At the DFT-HSE06 level, MgZnLa2In2 (space group No. 12) shows a density of states within about 0.4 eV of the Fermi level of 0.715 states/eV per atom.
At the DFT-r2SCAN level, Ba2Nb5O9 (space group No. 123) (+2.25% isotropic strain within the (100) plane) shows a density of states within about 0.4 eV of the Fermi level of 0.183 states/eV per atom, an energy relative to the unstrained cell of 16.30 meV/atom and a mean in-plane stress, positive in tension of 8.240 GPa.
According to DFT-r2SCAN, IrSn4 (space group P3121) has a density of states within about 0.4 eV of the Fermi level of 0.234 states/eV per atom, a shear modulus (Hill average) of 48.26 GPa, a Young's modulus (Hill average) of 122.8 GPa, an elastic constant C11 of 145.6 GPa, an elastic constant C12 of 60.91 GPa and an elastic constant C13 of 56.07 GPa.
According to rVV10, UAuSb2 (space group No. 129) has a density of states within about 0.4 eV of the Fermi level of 1.341 states/eV per atom and a largest spin moment on one atom of 2.252 μB.
At the rev-vdW-DF2 level, CoNiCl6 (space group No. 160) (remark: doubtful: the average over energy may be far from the value at the Fermi level itself, and can even change the other way) shows a density of states within about 0.4 eV of the Fermi level of 0.558 states/eV per atom.
According to DFT-r2SCAN, HfNbMo2N4 (space group No. 156) has a density of states within about 0.4 eV of the Fermi level of 0.496 states/eV per atom.
At the HSEsol level, AgAu7CuSn2 (space group No. 8) (ε_[100] = -1.5%, uniaxial) shows a density of states within about 0.4 eV of the Fermi level of 0.268 states/eV per atom.
According to AM05, In7NAs3Sb3 (space group No. 160) has a density of states within about 0.4 eV of the Fermi level of 0.113 states/eV per atom.
According to DFT-r2SCAN, Cu2MgSnS3Se (space group No. 9) (cell parameters taken from Cu2CdSnS3Se) has a density of states within about 0.4 eV of the Fermi level of 0.341 states/eV per atom.
At the DFT-PBEsol level, Pt3O4 (space group No. 223) (ε_[001] = -1.5%, uniaxial) (remark: doubtful) shows a density of states within about 0.4 eV of the Fermi level of 0.663 states/eV per atom.
At the DFT (LDA) level, HfCoPdIn (space group P4/nmm) (remark: doubtful) shows a density of states within about 0.4 eV of the Fermi level of 0.648 states/eV per atom, a spin polarisation near the Fermi level of -1.34 % and a largest spin moment on one atom of 0.620 μB.
At the rev-vdW-DF2 level, NbMo3Se6Te2 (space group P3m1) (+1.6% biaxial strain in the (0001) plane, other dimensions held) (remark: doubtful: the average over energy may be far from the value at the Fermi level itself, and can even change the other way) shows a density of states within about 0.4 eV of the Fermi level of 0.261 states/eV per atom.